First-principles data

GGA-PBEsol predicts that a neutral vacancy on the oxygen sublattice (site 3 of 4) in lutetium pyrosilicate (No. 14) (44-atom cell, from the pure elements) has a formation enthalpy of 6.00 eV.

HISS gives the (010) surface of Ir5Rh4 (Immm) (8.1 Å film) a theoretical band gap of 0.00 eV.

PBEsol+SOC gives the (110) surface plane of WMnFeAl (No. 216) (4.1 Å film) a work function φ of 4.84 eV.

r2SCAN meta-GGA gives tantalum at the vanadium position in L12 VRh₃ (1 in 8) a density of electronic states g(E) within roughly 0.4 eV on either side of the Fermi level of 0.656 states/eV per atom.

r2SCAN meta-GGA predicts that a neutral Sn vacancy in PbSnSSe (P21/m) (32-atom cell, from the pure elements) has a formation enthalpy of 1.20 eV.

HSE06 hybrid DFT predicts that a (001) slab of ZrAuAl₂ (about 13 Å thick (on the ordered crystal's own axes)) has a work function φ of 4.27 eV.

mBEEF predicts that neutral antisite vanadium on the tungsten sublattice in Ta₂V₃W (No. 166) (24-atom cell, from the pure elements) (remark: doubtful: it includes the strain energy of another functional's geometry) has a formation enthalpy of 0.40 eV.

GGA-PBEsol predicts that Mg₃Zr₄ (No. 139) has a density of electronic states g(E) within roughly 0.4 eV on either side of the Fermi level of 0.796 states/eV per atom.

PET-OMat-S (machine-learned potential) gives Cu3AgHf2P4 (Cm) a heat of formation of -0.53 eV/atom.

PET-MAD-S 1.6 (machine-learned potential) predicts that the (110) surface plane of Cs₂KIrH₆ (No. 225) (12.4 Å film) has a γ_surf of 0.34 J m-2.

In the lab, Al2O3 (α, R-3c) shows a formation enthalpy of -1675.7 kJ/mol, or -3.4735 eV/atom. r²SCAN+D3(BJ)-ATM predicts that aluminum oxide (No. 14) has a heat of formation of -3.24 eV/atom.

r2SCAN meta-GGA gives Ta3Nb5Pb (Imm2) a ρ_calc of 11.95 g/cm³, an average nearest-neighbor distance ⟨dNN⟩ of 2.835 Å, an average distance from Nb to its 14 nearest neighbors of 3.088 Å and an average distance from Ta to its 14 nearest neighbors of 3.093 Å.

GGA-PBEsol predicts that the (001) surface plane of Ba₂HfO₄ (No. 139) (6.7 Å film) (remark: doubtful: the cell, or its vacuum, may be too small for this result) has an E_vac − E_CBM of 1.01 eV.

HSE06 hybrid DFT predicts that neutral interstitial titanium in ZrTiCSe (No. 186) (32-atom cell, from the pure elements) (remark: doubtful: it includes the strain energy of another functional's geometry) has a formation enthalpy of 4.15 eV.

HISS gives the (001) surface of TiSnS4 (P21/c) (6.1 Å film) (remark: doubtful: the cells may differ in a second way, such as a distortion that only some of them made, so their differences needn't come from the stated change) an ionisation energy of 6.21 eV.

GGA-PBEsol gives neutral antisite iridium on the germanium sublattice (5-fold site) in IrGe₂ (No. 12) (36-atom cell) a density of electronic states g(E) within roughly 0.4 eV on either side of the Fermi level of 0.424 states/eV per atom.

r2SCAN meta-GGA predicts that In₂Al₂BAs₅ (No. 160) has a cell parameter a of 4.025 Å and a unit cell dimension c of 49.84 Å.

BEEF-vdW predicts that BaSrRh₂Co₂Sn₄ (No. 74) has a density of electronic states g(E) within roughly 0.4 eV on either side of the Fermi level of 0.822 states/eV per atom.

r2SCAN meta-GGA gives oxygen at the phosphorus position (site 1 of 3) in In₇N₂P₃As₂ (No. 1) (1 in 6) a cell parameter a of 4.000 Å, a cell parameter along the b axis of 6.879 Å, a unit cell dimension c of 11.94 Å, a mean distance between the dopant and its 4 nearest neighbours of 2.261 Å and a relative change in volume per atom of -2.702 %.

PET-OMat-S (machine-learned potential) gives the (010) surface of In3NAsSb (Cm) (8.2 Å film) a γ_surf of 0.34 J m-2.

HSE06 hybrid DFT predicts that a neutral As-on-S antisite in Cu3AsS4 (P-43m) (32-atom cell) (remark: doubtful: a missing or small moment may come from starting with too little spin, or none) has a density of electronic states g(E) within roughly 0.4 eV on either side of the Fermi level of 0.210 states/eV per atom.

GGA-PBEsol gives gadolinium at the titanium position in anti-CdI2-type dititanium oxide (1 in 18) a cell parameter a of 2.994 Å, a unit cell dimension c of 4.767 Å, a mean distance between the dopant and its 3 nearest neighbours of 2.260 Å and a relative change in volume per atom of 3.702 %.

SevenNet-0 (machine-learned potential) predicts that boron at the zinc position (site 2 of 2) in Zn₃Ta₂O₈ (No. 15) (1 in 6) has a substitution energy of 0.06 eV.

DFT-LDA gives the (100) surface plane of Ti₂Ni (No. 140) (11.9 Å film) a work function φ of 3.33 eV.

r2SCAN meta-GGA gives the (11-20) surface of Ba4Rh2AuZn (P-6m2) (9.0 Å film) a density of electronic states g(E) within roughly 0.2 eV on either side of the Fermi level of 0.630 states/eV per atom.

GGA-PBEsol predicts that inverse Heusler Mn₂CoGe (remark: doubtful) has a maximum spin magnetic moment on a single atom of 2.639 μB.

HISS predicts that a (110) slab of Sc₂HfCu (about 9 Å thick (on the ordered crystal's own axes), with Ag for the outermost Cu) has a density of electronic states g(E) within roughly 0.2 eV on either side of the Fermi level of 0.841 states/eV per atom.

HSE06 hybrid DFT predicts that the (001) surface of Pt2Cu (I4/mmm) (16.7 Å film) (remark: doubtful: it includes the strain energy of another functional's geometry) has a γ_surf of 1.96 J m-2.

HSE06 hybrid DFT predicts that silicon at the germanium position in Cs₂GeClBr₅ (No. 107) (1 in 4) has a theoretical highest occupied to lowest unoccupied eigenvalue gap of 2.147 eV.

HSE06 hybrid DFT predicts that the (11-20) surface plane of Pb₄SnS₅ (No. 166) (8.3 Å film) has a theoretical smallest direct gap of 1.660 eV.

Experiment gives InN (P63mc) a formation enthalpy of -4.1 kcal/mol (298.15 K). HSE06 hybrid DFT gives w-indium nitride a heat of formation of 0.07 eV/atom.

BEEF-vdW gives the (100) surface plane of Cu₂GaAsSe₄ (No. 121) (5.7 Å film) an ionisation energy of 6.00 eV.